First-principles data

Calculations on rhombohedral Sb (R-3m) with GGA-PBEsol (remark: doubtful) yield a density of states N(E) averaged over approximately EF ± 0.4 eV of 0.161 states/eV per atom. With GGA-PBEsol, we obtain for a neutral silicon vacancy (site 1 of 2) in GeSiO₄ (Pmmm, #47) (36-atom host supercell, chemical potentials taken from the elemental phases) a formation energy of 14.3 eV. Calculations on a sheet of NbO2 (P63/mmc) (3 layers) with PBE+D3(BJ) yield a mean nearest-neighbor separation of 2.076 Å, a vertical height h between the lowest and highest atoms of 11.92 Å and an average interlayer spacing of 4.784 Å. With MACE-MPA-0 (machine-learned potential), we obtain for In₅N₂P₃ (R3m, #160) a Hill shear modulus of 30.30 GPa, an E_Hill of 80.40 GPa, an elastic constant C11 of 121.8 GPa, an elastic constant C12 of 51.43 GPa, an elastic constant C13 of 50.52 GPa and an elastic constant C33 of 150.6 GPa. Calculations on Ba₂ZrSnO₆ (P4/mmm, #123) with LDA yield an electron effective mass m* of 0.40 m_e. With r²SCAN, we obtain for a neutral Li interstitial in willemite-II Si3N4 (I-43d) (28-atom cell, from the pure elements) a formation energy of 4.7 eV. Calculations on the (001) surface of Hf2TiC3 (Immm) (19.1 Å film) with r²SCAN yield a vacuum work function of 3.3 eV. With GGA-PBEsol, we obtain for a neutral tungsten vacancy in WMo₃N₄ (P3̄m1, #164) (32-atom host supercell, chemical potentials taken from the elemental phases) a formation energy of -0.4 eV. Calculations on In2SeS (R3m) with MACE-MPA-0+D3(BJ) (machine-learned potential) yield an elastic constant C44 of 9.36 GPa. Calculations on a free-standing 2D crystal of GaCCl (P3̄m1, #164) (1-layer) with rev-vdW-DF2 yield a density of states N(E) averaged over approximately EF ± 0.2 eV of 0.123 states/eV per atom. With GGA-PBEsol, we obtain for the (10-10) surface of Cu2InAlO4 (P-3m1) (8.0 Å film) a conduction band minimum below the vacuum level of 4.5 eV. With r²SCAN, we obtain for ScIn₂N₃(100) surface (Cmc2₁, #36) (5.3 Å slab) a conduction band minimum below the vacuum level of 4.2 eV. Calculations on sodium thallide (Pm3̄m, #221) with GGA-PBE yield a formation energy from the elements of -0.1 eV per atom. Measurements on NaTl (Fd-3m) find a formation enthalpy of -33.08 kJ/mol, or -0.1714 eV/atom (298 K). Calculations on the neutral niobium self-interstitial in Nb₂W₂S₇Se (P3m1, #156) (36-atom host supercell, chemical potentials taken from the elemental phases) with LDA (remark: doubtful: it includes the strain energy of another functional's geometry) yield a formation energy of 1.2 eV. Calculations on the (100) surface of TiPtSiGe (Pmn21) (3.7 Å film) with LDA yield a conduction band minimum below the vacuum level of 4.3 eV. With WC, we obtain for the neutral hydrogen interstitial in lithium fluoride (I4/mmm, #139) (32-atom supercell at +0.5% (001) epitaxial strain) a total magnetization of the cell of 1 μ_B and a highest spin magnetic moment among all atomic sites of 0.237 μ_B.